Ni2FeMn (Pmmm), (110)-oriented surface, slab thickness = 6.0 Å by PBEsol (remark: not the ground state) => magnetic moment 1.80 μB/atom
face-centered cubic cobalt, (001)-oriented surface, slab thickness = 19.4 Å by PBEsol => magnetic moment 1.69 μB/atom
NiCoFe (Imm2), (010)-oriented surface, slab thickness = 7.0 Å by PBE => magnetic moment 1.74 μB/atom
HgPt2Fe (P4/mmm), (110)-oriented surface, slab thickness = 4.1 Å by LDA => magnetic moment 0.98 μB/atom